[r²SCAN] V12RuSi3 (space group #47): mean interband ε″ (800–2500 nm) = 68